Calculated properties

O on C's site with added H near the interface of nitrided SiO2 on the polar faces of 4H-SiC, 0.9 Å deep on the 4H-SiC side of interface 1, nitrided SiO2/Si-face 4H-SiC(0001) by HSE06 (remark: one site in one model; this method missed its lab check) -> +3/+1 trap level above the valence band edge of 4H-SiC 0.71 eV, +1/-1 trap level above the valence band edge of 4H-SiC 2.76 eV